NbTaSe (P4mm, tetragonal), 27% unlike-species pairs, P4mm ordering
functional: r²SCAN+D3(BJ)+SOC
remark: doubtful: it includes the strain energy of another functional's geometry
relative energy vs. the P4mm ordering with 54% heteroatomic pairs: 0.794 meV atom⁻¹